wurtzite-structure AlN with 8.33% of its cation sites occupied by Y, stress-free, one quasi-random Al44Y4N48 cell; DFT-LDA; longitudinal sound speed along c at open circuit: 9.91 km/s
wurtzite AlN with 4.17% Mg on the cation sublattice and 4.17% O on the anion sublattice, stress-free, one quasi-random Al46Mg2N46O2 cell; DFT (PBEsol); longitudinal sound speed along c at open circuit: 10.63 km/s
wurtzite-structure Ga0.75Sc0.25N with 2.08% of its cation sites occupied by La, stress-free, one quasi-random Ga35Sc12LaN48 cell; HSE06 hybrid DFT (remark: not checked against measurements); longitudinal sound speed along c at open circuit: 7.28 km/s
wurtzite-structure AlN with 4.17% of its cation sites occupied by Dy, stress-free, one quasi-random Al46Dy2N48 cell; r2SCAN meta-GGA; longitudinal sound speed along c at open circuit: 10.29 km/s
wurtzite-structure GaN with 33.3% of its cation sites occupied by Gd, (0001) film at +1% biaxial strain, one quasi-random Ga32Gd16N48 cell; DFT-LDA (remark: not checked against measurements); longitudinal sound speed along c at open circuit: 5.82 km/s
Be-Sn co-doped wurtzite GaN with 4.17% Be and 4.17% Sn on the cation sites, stress-free, one quasi-random Ga44Be2Sn2N48 cell; DFT (PBEsol) (remark: not checked against measurements); longitudinal sound speed along c at open circuit: 7.90 km/s
wurtzite-structure Al0.67Sc0.33N with 8.33% of its cation sites occupied by Ga, (0001) film at 0% biaxial strain, one quasi-random Al28Sc16Ga4N48 cell; r2SCAN meta-GGA (remark: not checked against measurements); longitudinal sound speed along c at open circuit: 8.54 km/s
wurtzite-type GaN containing O at 12.5% of anion sites and charge-balancing cation vacancies at 4.17% of cation sites, stress-free, Ga46N42O6 cell; r2SCAN+rVV10 (remark: not checked against measurements); longitudinal sound speed along c at open circuit: 7.89 km/s
wurtzite GaN with Y on 16.7% of the cation sites, (0001) film at 0% biaxial strain, one quasi-random Ga40Y8N48 cell; DFT-LDA (remark: not checked against measurements); longitudinal sound speed along c at open circuit: 7.07 km/s
wurtzite AlN with Y on 33.3% of the cation sites, (0001) film at +1% biaxial strain, one quasi-random Al32Y16N48 cell; DFT (PBEsol) (remark: not checked against measurements); longitudinal sound speed along c at open circuit: 7.71 km/s
wurtzite-structure GaN with 33.3% of its cation sites occupied by Yb, stress-free, one quasi-random Ga32Yb16N48 cell; r2SCAN meta-GGA (remark: not checked against measurements); longitudinal sound speed along c at open circuit: 5.71 km/s
Ca-Hf co-doped wurtzite AlN with 16.7% Ca and 16.7% Hf on the cation sites, (0001) film at -2% biaxial strain, one quasi-random Al32Ca8Hf8N48 cell; DFT-LDA (remark: not checked against measurements); longitudinal sound speed along c at open circuit: 7.53 km/s
wurtzite GaN with Be on 16.7% of the cation sites and Si on 16.7% of the cation sites, stress-free, one quasi-random Ga32Be8Si8N48 cell; HSE06 hybrid DFT (remark: not checked against measurements); longitudinal sound speed along c at open circuit: 8.78 km/s
wurtzite Al0.75Sc0.25N with Y on 8.33% of the cation sites, (0001) film at +1% biaxial strain, one quasi-random Al32Sc12Y4N48 cell; DFT (PBEsol) (remark: not checked against measurements); longitudinal sound speed along c at open circuit: 8.26 km/s
wurtzite ZnO with Mg on 66.7% of the cation sites, (0001) film at -2% biaxial strain, one quasi-random Mg32Zn16O48 cell; r2SCAN meta-GGA (remark: not checked against measurements); longitudinal sound speed along c at open circuit: 7.90 km/s
wurtzite GaN with Yb on 8.33% of the cation sites, stress-free, one quasi-random Ga44Yb4N48 cell; DFT-LDA (remark: not checked against measurements); longitudinal sound speed along c at open circuit: 7.26 km/s
wurtzite AlN with Lu on 33.3% of the cation sites, (0001) film at +1% biaxial strain, one quasi-random Al32Lu16N48 cell; DFT (PBEsol) (remark: not checked against measurements); longitudinal sound speed along c at open circuit: 6.33 km/s
Be-Ti co-doped wurtzite GaN with 4.17% Be and 4.17% Ti on the cation sites, stress-free, one quasi-random Ga44Be2Ti2N48 cell; r2SCAN+rVV10 (remark: not checked against measurements); longitudinal sound speed along c at open circuit: 8.14 km/s
wurtzite-structure AlN with 25% of its cation sites occupied by Sc, stress-free, one quasi-random Al36Sc12N48 cell; r2SCAN+rVV10; longitudinal sound speed along c at open circuit: 9.38 km/s
wurtzite-structure ZnO with 25% of its cation sites occupied by Be, (0001) film at -1% biaxial strain, one quasi-random Zn36Be12O48 cell; DFT-LDA (remark: not checked against measurements); longitudinal sound speed along c at open circuit: 7.24 km/s
wurtzite-structure AlN with 8.33% of its cation sites occupied by In, (0001) film at +2% biaxial strain, one quasi-random Al44In4N48 cell; r2SCAN+rVV10 (remark: not checked against measurements); longitudinal sound speed along c at open circuit: 9.88 km/s
Li-Ta co-doped wurtzite GaN with 12.5% Li and 12.5% Ta on the cation sites, stress-free, one quasi-random Ga36Li6Ta6N48 cell; r2SCAN meta-GGA (remark: not checked against measurements); longitudinal sound speed along c at open circuit: 5.87 km/s
wurtzite Al0.67Sc0.33N with Y on 16.7% of the cation sites, (0001) film at +2% biaxial strain, one quasi-random Al24Sc16Y8N48 cell; r2SCAN+rVV10 (remark: not checked against measurements); longitudinal sound speed along c at open circuit: 7.70 km/s
Li-Hf co-doped wurtzite AlN with 8.33% Li and 16.7% Hf on the cation sites, stress-free, one quasi-random Al36Hf8Li4N48 cell; DFT-LDA; longitudinal sound speed along c at open circuit: 7.53 km/s